Within ωB97M-V//ωB97X-D3(BJ), the gas-phase dissociative electron attachment e⁻ + AlH(iPr) → Al(iPr) + H⁻ (remark: not checked against measurements) is found to have a 0 K thermochemical threshold energy of 1.12 eV.

Within r2SCAN-D4//ωB97X-D3(BJ), the gas-phase dissociative electron attachment e⁻ + Hf(MeCp)(NMe2)3 → Hf(NMe2)3⁻ + MeCp (remark: not checked against measurements) is found to have a 0 K thermochemical threshold energy of 3.96 eV.

the gas-phase dissociative ionization e⁻ + LaH(NHMe)2 → La(NHMe)2⁺ (rearranged) + H + 2 e⁻ was studied in r2SCAN-D4//ωB97X-D3(BJ) (remark: not checked against measurements), where its 0 K thermochemical threshold energy equals 7.44 eV.

the gas-phase dissociative electron attachment e⁻ + Zr(NH2)3(NMe2) → Zr(NH2)2(NMe2)⁻ + NH2 was studied in ωB97M-V//ωB97X-D3(BJ) (remark: not checked against measurements), where its 0 K thermochemical threshold energy equals 4.16 eV.

the gas-phase ion-pair formation e⁻ + TaCl4(OPh) → TaCl4⁺ + OPh⁻ + e⁻ was studied in r2SCAN-D4//ωB97X-D3(BJ) (remark: not checked against measurements), where its 0 K thermochemical threshold energy equals 8.14 eV.

the gas-phase ion-pair formation e⁻ + W(vinyl)F5 → WF5⁻ + C2H3⁺ + e⁻ was studied in ωB97M-V//ωB97X-D3(BJ) (remark: not checked against measurements; far from the other functionals), where its 0 K thermochemical threshold energy equals 8.39 eV.

Within CCSD(T)//ωB97X-D3(BJ), the gas-phase dissociative electron attachment e⁻ + CH2ClI → CHClI + H⁻ (remark: not checked against measurements) is found to have a 0 K thermochemical threshold energy of 3.35 eV.

the dissociative (e,2e) ionization of gas-phase GaCl3(PH3) to PH3⁺ and neutral GaCl3 was studied in PBE0-D3(BJ)//ωB97X-D3(BJ) (remark: not checked against measurements), where its 0 K thermochemical threshold energy equals 10.46 eV.